Calculated properties

formula & space group & system & theory & remark & result & observed \\
\hline
Si$_2$Sn & P2/m & - & DFT-HSE06 & - & calculated widest band gap in the vicinity of the Fermi level 0.504 eV; calculated HOMO-LUMO energy gap ΔE$_{HL}$ 0.504 eV & - \\
PPdSr & P$\bar{6}$m2 & neutral strontium vacancy (V$_\text{Sr}$), 24-atom cell & SCAN+rVV10 & - & near-Fermi-level density of states (DOS, window half-width ≈ 0.4 eV) 0.540 states/eV per atom & - \\
Hf$_4$MoPd (110) & P4/mmm & 4.7 Å film & DFT-HSE06 & doubtful & near-Fermi-level density of states (DOS, window half-width ≈ 0.2 eV) 0.709 states/eV per atom & - \\
AlGaInSb$_3$ & P3m1 & substitutional lead impurity at the indium site (Pb$_\text{In}$) (site 1 of 2), 1 in 6 & DFT-r2SCAN & - & cell parameter a 4.469 Å; length of lattice vector c 21.86 Å; mean dopant-site bond length (CN = 4) 2.920 Å; relative change in volume per atom 1.356 % & - \\
AuBiCa & R$\bar{3}$m & neutral gold antisite on the bismuth site (Au$_\text{Bi}$), 24-atom cell & DFT-r2SCAN & - & average outward movement of the atoms coordinating the defect site 0.000 Å; largest displacement of a host atom 0.063 Å & - \\
CrF$_6$InSc (100) & C2 & 5.8 Å film & PBEsol+U & - & max. atomic spin moment m$_s$ 3.771 μ_B & - \\
CuS$_7$SiY$_3$ & P6$_3$ & - & DFT-r2SCAN & - & cell parameter a 9.888 Å; length of lattice vector c 5.702 Å & a = 9.84 Å (hexagonal) \\
CaO$_2$ (100) & Pna2$_1$ & 7.0 Å film & DFT-r2SCAN & - & valence band maximum below the vacuum level 4.61 eV & - \\
Ga$_2$YZn$_2$ (100) & I4/mmm & 8.1 Å film & DFT-r2SCAN & - & near-Fermi-level density of states (DOS, window half-width ≈ 0.2 eV) 0.365 states/eV per atom & - \\
Au$_2$CoInPd & P3m1 & - & r2SCAN+rVV10 & - & near-Fermi-level density of states (DOS, window half-width ≈ 0.4 eV) 0.464 states/eV per atom; max. atomic spin moment m$_s$ 2.140 μ_B & - \\
Au1 Cu1 Mg3 Pd1 Y3 & No. 143 & - & HSEsol & - & near-Fermi-level density of states (DOS, window half-width ≈ 0.4 eV) 0.645 states/eV per atom & - \\
FeIr$_3$ & Pm$\bar{3}$m & substitutional bismuth impurity at the iron site (Bi$_\text{Fe}$), 1 in 8 & DFT-HSE06 & - & near-Fermi-level density of states (DOS, window half-width ≈ 0.4 eV) 0.652 states/eV per atom; spin polarisation near the Fermi level 11.60 %; net μ$_{spin}$ per cell 28.84 μ_B; max. atomic spin moment m$_s$ 3.664 μ_B & - \\
Hf$_5$Zn (110) & P4/mmm & 8.9 Å film & DFT-PBEsol & - & E$_{surf}$ 1.83 J/m^2 & - \\
YZnGa3 & I4mm & (100) surface, 6.2 Å film & DFT-r2SCAN & - & E$_{surf}$ 0.93 J/m^2 & - \\
CaGa$_4$Pt$_6$Sr & P6/mmm & - & HSE12+SOC & doubtful & near-Fermi-level density of states (DOS, window half-width ≈ 0.4 eV) 0.182 states/eV per atom & - \\
GaIn$_3$Se$_4$ & P1 & neutral indium antisite on the gallium site (In$_\text{Ga}$) (site 1 of 2), 32-atom cell, from the pure elements & HSE06+D3(BJ) & doubtful: it includes the strain energy of another functional's geometry & E$_{form}$ -0.02 eV & - \\
SnGe7C2 & I-4m2 & (100) surface, 5.6 Å film & DFT-r2SCAN & doubtful: the cells may differ in a second way, such as a distortion that only some of them made, so their differences needn't come from the stated change & E$_{surf}$ 0.87 J/m^2 & - \\
CN$_2$Ta$_3$ & P$\bar{6}$m2 & substitutional silicon impurity at the carbon site (Si$_\text{C}$), 12.5% Si & DFT-r2SCAN & - & near-Fermi-level density of states (DOS, window half-width ≈ 0.4 eV) 0.408 states/eV per atom & - \\
Cu$_2$Mg$_3$Rh & P4/mmm & - & DFT-PBEsol & - & near-Fermi-level density of states (DOS, window half-width ≈ 0.2 eV) 0.334 states/eV per atom & - \\
Nb$_2$Ru (001) & I4/mmm & 19.1 Å film & DFT-PBEsol & - & WF 4.16 eV & - \\
BrF$_4$Li & I$\bar{4}$ & - & SevenNet-l3i5 (machine-learned potential) & - & formation energy from the elements -1.69 eV/atom & - \\
BaO$_6$RhSb & P312 & substitutional sulfur impurity at the oxygen site (S$_\text{O}$), 16.7% S & TPSSh & - & calculated widest band gap in the vicinity of the Fermi level 1.438 eV; calculated HOMO-LUMO energy gap ΔE$_{HL}$ 0.502 eV; net μ$_{spin}$ per cell 2 μ_B; max. atomic spin moment m$_s$ 0.983 μ_B & - \\
Nb$_6$PdV (100) & I4/mmm & 4.6 Å film & DFT-HSE06 & - & WF 4.25 eV & - \\
Ge$_6$Ir$_4$La & - & (001) film, about 9 Å thick (on the ordered crystal's own axes) & DFT-r2SCAN & - & WF 4.81 eV & - \\
AlPb$_2$Ti$_5$ (101) & I4/mcm & 4.6 Å film & HISS & - & WF 4.02 eV & - \\
Nb$_5$Si$_6$Ti$_5$ & Amm2 & - & MS-B86bl & - & near-Fermi-level density of states (DOS, window half-width ≈ 0.4 eV) 0.755 states/eV per atom & - \\
CGa$_2$Mo$_2$ & P6$_3$/mmc & substitutional oxygen impurity at the carbon site (O$_\text{C}$), 25% O & DFT-HSE06 & doubtful: the cells may differ in a second way, such as a distortion that only some of them made, so their differences needn't come from the stated change & near-Fermi-level density of states (DOS, window half-width ≈ 0.4 eV) 0.351 states/eV per atom & - \\
Ni2AuAgSn4 & C2/m & (010) surface, 6.1 Å film & r2SCAN+rVV10 & - & WF 4.38 eV & - \\
C$_4$Cs$_3$O$_4$Rb & Amm2 & - & MACE-MPA-0 (machine-learned potential) & - & mean atomic volume 21.6 A^3/atom & - \\
CuNi$_4$Zr & F$\bar{4}$3m & neutral nickel vacancy (V$_\text{Ni}$), 24-atom cell & DFT (LDA) & - & near-Fermi-level density of states (DOS, window half-width ≈ 0.4 eV) 0.809 states/eV per atom & - \\
In4Al4P6SbAs & Cm & - & DFT-PBEsol & - & formation energy from the elements -0.28 eV/atom & - \\
HgZn2Se3 & P3m1 & Fe substituting for Zn (site 4 of 4), 1 in 12 & r2SCAN+rVV10 & doubtful: the moment doesn't fit the electron count, so bands are partly filled on this k-mesh & net μ$_{spin}$ per cell 4.221 μ_B; max. atomic spin moment m$_s$ 3.491 μ_B & - \\